First-principles data

With HISS, we obtain for Hf_Si near the interface of amorphous SiO<sub>2</sub> capped with orthorhombic Hf<sub>0.5</sub>Zr<sub>0.5</sub>O<sub>2</sub>(100) (1.2 Å into the amorphous SiO2 from interface 2, at a site bonded to 4 O) (remark: one site in one model; shallow levels aren't counted; its rebonding leaves an atom further out short of a bond) a stable charge with the Fermi level at the VBM of orthorhombic Hf0.5Zr0.5O2 of 2 e and a stable charge with the Fermi level at the CBM of orthorhombic Hf0.5Zr0.5O2 of 0.00 e.